First-principles data

compound; space group; functional; result
Ni3Cd2In; P6/mmm; phonons alone in r2SCAN, at 300 K; "mean free path of electrons at 300 K in r2SCAN, with any correction for spin-orbit coupling 12.7 nm; phonon-limited resistivity at 300 K in r2SCAN, with any correction for spin-orbit coupling 12.22 μΩ cm"
Sr2Si5N8; Pmn21; r2SCAN; "electronic permittivity 4.27; lowest optical vibration 50 cm⁻¹; highest vibration at Γ, with the longitudinal shift 1182 cm⁻¹; polar coupling factor 1/ε∞ − 1/ε0 0.1539"